Computed values

When a neutral Pd vacancy (V_Pd) (next to 1 Fe and 11 Pd) in FePd₈ [I4/mmm, tetragonal] (Fe-rich limit, 27-atom supercell) is calculated with MACE-MPA-0 (machine-learned potential), the formation energy is 1.31 eV. We ran r2SCAN on a neutral Si antisite on the Nb site (Si_Nb) (site 1 of 3) in CNb₁₀Si₆ [P3̄1m, trigonal] (34 atoms per supercell, pure elements as reference) and found that its formation energy is 1.83 eV. When a neutral S vacancy (V_S) (site 1 of 4) in Mo₂S₈SnW [P6̄m2, hexagonal] (48 atoms per supercell, pure elements as reference) is calculated with SevenNet-0+D3(BJ) (machine-learned potential), the formation energy is 3.71 eV. When a neutral Co vacancy (V_Co) (site 1 of 5) in Ag₂Co₅Ni [Cm, monoclinic] (24 atoms per supercell, pure elements as reference) is calculated with r2SCAN (remark: doubtful: it includes the strain energy of another functional's geometry), the formation energy is 0.65 eV. When a neutral Li interstitial (Liᵢ) in S₅Se₅Sn₄V [P3m1, trigonal] (45 atoms per supercell, pure elements as reference) is calculated with BEEF-vdW (remark: doubtful: it includes the strain energy of another functional's geometry), the formation energy is -1.64 eV. When a neutral Cd vacancy (V_Cd) (next to 3 S and 1 Te) in Cd₂Pb₂S₃Te [Pm, monoclinic] (32 atoms per supercell, pure elements as reference) is calculated with PET-MAD-S 1.6 (machine-learned potential), the formation energy is 2.25 eV. When a neutral Sc antisite on the In site (Sc_In) (site 2 of 3) in AlIn₃N₇Sc₃ [R3m, rhombohedral] (42 atoms per supercell, pure elements as reference) is calculated with rMS-RPBEl (remark: doubtful: it includes the strain energy of another functional's geometry), the formation energy is -4.66 eV. We ran HSE06 on a neutral Ag vacancy (V_Ag) (site 3 of 3) in Ag₂Se₃Sn [Fdd2, orthorhombic] (24 atoms per supercell, pure elements as reference) (remark: doubtful: it includes the strain energy of another functional's geometry) and found that its formation energy is 0.89 eV.